compound  symmetry  theory  result
triclinic TiSnTeSSe2  No. 1  r2SCAN  volume 32 Å³/atom
hexagonal Hf4InGeN2  No. 187  PBEsol  density of states within about 0.2 eV of the Fermi level 0.374 states/eV per atom; shear modulus (Hill average) 89.17 GPa; Young's modulus (Hill average) 227.1 GPa; elastic constant C11 269.0 GPa; elastic constant C12 92.42 GPa; elastic constant C13 132.0 GPa